Calculated properties

With DFT (r2SCAN), we obtain for Re2IrB6 (P-62m) an incompressibility of 340 GPa.

With DFT (r2SCAN), we obtain for VRuIr6 (Pm-3m) a ΔE_f of -0.27 eV/atom.

Calculations on Mn3FePd6 (Cm) with DFT (r2SCAN) yield a ΔE_f of -0.38 eV/atom.

Calculations on α-ZrMo2O8 (wavelength: 213, thickness: 1000, diameter: 30, bias: 2, gap: HSE06, bands: semilocal) with a photodiode's simulation (drift-diffusion, with HSE06's gap and AMSET on r2SCAN's bands) yield a photodiode 3 dB bandwidth of 5.23 GHz, a quantum efficiency at a wavelength of 213 nm of 100 %, a product of 3 dB bandwidth and QE of 5.23 GHz and a saturation current density J_sat of 713.5 A/cm².